| Formula | Space group | Functional | Result |
|---|---|---|---|
| N2RbTc | I-42d | r2SCAN+rVV10 | calculated density 4.81 g cm⁻³; decomposition energy (negative if stable) 10 meV atom⁻¹; cohesion energy 4.59 eV atom⁻¹; N(E_F) 0.43 per eV per atom |
| Ba3CuGe5 | P-62m | r2SCAN+rVV10 | calculated density 5.84 g cm⁻³; cohesion energy 4.07 eV atom⁻¹; N(E_F) 0.26 per eV per atom |
| HfIN | R-3m | r2SCAN+rVV10 | calculated density 8.57 g cm⁻³; decomposition energy (negative if stable) 41 meV atom⁻¹; cohesion energy 5.95 eV atom⁻¹ |
| CeLaO6Sc2 | Pmc2_1 | r2SCAN+U | calculated density 5.83 g cm⁻³; decomposition energy (negative if stable) 2 meV atom⁻¹ |